DFT results

We ran r2SCAN meta-GGA on Li2RaGeTe3Se [Cm] and found that its mean atomic volume is 31.9 A^3/atom.